Calculated properties

Q: What does DFT-HSE06 give for Rb2AuCl (10-10) in R-3m, rhombohedral (6.8 Å thick film)?
A: The ionization energy is 4.42 eV.

Q: What does DFT-PBEsol give for Rb2CuVS4 (010) in Fddd, orthorhombic (16.6 Å thick film)?
A: The ionization energy is 4.36 eV.

Task: estimate the r2SCAN+D3(BJ)-ATM+SOC result for a 2D sheet of InGaSTe in R3m, rhombohedral (3 layers thick) (remark: doubtful).
Answer: ionization energy 6.04 eV

Task: estimate the r2SCAN+D3(BJ) result for Na3VBr6 (100) in C2, monoclinic (13.4 Å thick film).
Answer: ionization energy 6.02 eV

Task: estimate the DFT-HSE06 result for the (010) surface of Ga2SSeTe in Cm (5.8 Å film).
Answer: ionization energy 6.39 eV

Task: estimate the WC result for Sn2GeSe3 (11-20) in P3m1, trigonal (8.2 Å thick film).
Answer: ionization energy 4.72 eV

Task: estimate the DFT-HSE06 result for substitutional titanium on the iodine site (site 2 of 2) in a sheet of LiInI4O12 (1 of 8 replaced) (remark: doubtful).
Answer: ionization energy 7.73 eV

Q: What does HISS give for MgZn2Se2Te (100) in Imm2, orthorhombic (4.1 Å thick film)?
A: The ionization energy is 6.79 eV.

Q: What does DFT-r2SCAN give for Mg2Cd3Se2Te3 (010) in Cm, monoclinic (6.7 Å thick film)?
A: The ionization energy is 5.78 eV.

Task: estimate the r2SCAN+SOC result for orthorhombic perovskite ZnGeO3 (100) (7.6 Å thick film).
Answer: ionization energy 6.85 eV

Q: What does DFT-HSE06 give for SrLaAuGe (110) in F-43m, cubic (5.3 Å thick film)?
A: The ionization energy is 3.05 eV.

Task: estimate the DFT-r2SCAN result for In2Ga4As3Sb3 (10-10) in P31m, trigonal (19.1 Å thick film).
Answer: ionization energy 4.72 eV

Task: estimate the DFT-r2SCAN result for Tl2Cu2HfS4 (010) in C2/m, monoclinic (3.7 Å thick film).
Answer: ionization energy 5.27 eV

Q: What does DFT-HSE06 give for Ga4NP3 (11-20) in P3m1, trigonal (9.2 Å thick film)?
A: The ionization energy is 5.74 eV.

Task: estimate the DFT-PBEsol result for RbAu2PSe4 (010) in I222, orthorhombic (4.0 Å thick film).
Answer: ionization energy 5.23 eV

Task: estimate the DFT (LDA) result for Ga3NPSb (010) in Cm, monoclinic (3.7 Å thick film).
Answer: ionization energy 5.43 eV

Task: estimate the DFT-PBEsol result for La2Pd2O5 (110) in P4_2/m, tetragonal (9.4 Å thick film).
Answer: ionization energy 3.35 eV

Task: estimate the HISS result for wolframite-type FeMoO4 (001) (4.9 Å thick film) (remark: doubtful: this k-mesh is coarse for a metal).
Answer: ionization energy 7.56 eV

Q: What does DFT-HSE06 give for Li3LaAs2 (10-10) in P-3m1, trigonal (7.5 Å thick film)?
A: The ionization energy is 4.02 eV.

Task: estimate the optB86b-vdW result for a neutral missing S atom (v_S) (site 8 of 9) in a sheet of W2Mo3S9Se (30-atom supercell) (remark: doubtful).
Answer: ionization energy 5.71 eV

Q: What does DFT-PBEsol give for Ag5Te2Se (110) in C2/c, monoclinic (8.7 Å thick film)?
A: The ionization energy is 5.25 eV.

Q: What does mBEEF give for ordered Mg0.5Zn0.5S (11-20) in P3m1, trigonal (9.7 Å thick film)?
A: The ionization energy is 6.74 eV.

Task: estimate the DFT-PBEsol result for MgIn2Se4 (101) in I-42m, tetragonal (10.3 Å thick film).
Answer: ionization energy 5.82 eV

Q: What does sX-LDA give for a sheet of ZnTeMoO6 in P21212 (2 layers)?
A: The ionization energy is 9.05 eV.

Q: What does DFT-HSE06 give for the (100) surface of Cd5Se3Te2 in I-4m2 (6.6 Å film)?
A: The ionization energy is 5.83 eV.

Task: estimate the DFT-PBEsol result for a (110)-cut slab of ordered Mg0.5Zn0.5Te (~11 Å thick, outermost Te replaced by S).
Answer: ionization energy 5.46 eV

Task: estimate the EV93 result for Pb5CdS6 (100) in C2/m, monoclinic (10.1 Å thick film).
Answer: ionization energy 4.98 eV

Task: estimate the HISS result for a (100)-cut slab of AgBS2 (slab thickness of about 13 Å, indexed in the ordered cell, S atoms nearest the surface replaced with Se).
Answer: ionization energy 6.57 eV

Q: What does DFT-PBEsol give for Ca2MgO3 (11-20) in P-3m1, trigonal (8.1 Å thick film)?
A: The ionization energy is 3.85 eV.

Q: What does DFT-HSE06 give for the (100) surface of CsHO in Pnma (11.0 Å film)?
A: The ionization energy is 4.49 eV.

Q: What does WC give for BaVF6 (11-20) in R-3, rhombohedral (3.7 Å thick film)?
A: The ionization energy is 5.17 eV.

Task: estimate the DFT-PBEsol result for Pb4SnSe4Te (010) in Cm, monoclinic (6.5 Å thick film).
Answer: ionization energy 4.48 eV